DFT results

## interstitial O in amorphous In-Ga oxide (In:Ga = 2:1), at a site where it rests at charge 0 as a peroxide ion, with O bonded to Ga at 2.03 Å, In at 2.17 Å, In at 2.58 Å, and O bonded to Ga at 2.13 Å, In at 2.23 Å
HSE06 results
remark: a learned potential made the glass; not checked against measurements, and a related check on crystals missed; one site in one model
trap level Et − Ev (0/−2): 1.98 eV

## V_O defect in amorphous Ga-Zn oxide, Ga/Zn = 5/1, N = 174 atoms, sample 6
HSE06 results
remark: a learned potential made the glass; not checked against measurements; the RPA puts such levels lower in energy
E_CBM − ε(+2/0), each charge state in its own ground-state site: 0.37 eV

## TiSi (Pnma, no. 62), point defect Si_{i}
RPBE results
remark: the same calculation in r2SCAN missed its lab check on diffusion in compounds
migration energy along a: 0.62 eV
Ea for diffusion ∥ a, including the formation energy, stoichiometric material at 300 °C: 4.65 eV
activation energy for migration along [010]: 1.47 eV
Qb (formation plus migration), stoichiometric composition at 300 °C: 5.49 eV
migration energy along the c axis: 1.47 eV
defect formation energy plus migration barrier along the c axis, stoichiometric crystal at 300 °C: 5.49 eV

## gaseous GeMeI, name: iodo(methyl)germanium
binary-encounter-Bethe (BEB) theory on Hartree-Fock orbitals with an ωB97M-V threshold results
remark: not checked against measurements
peak electron-impact TICS: 12.3 Å²
electron energy at the ionization cross section maximum: 56 eV